Calculated properties

- SrNiF5 (P212121): r2SCAN+U magnetization M 0.14 μB per atom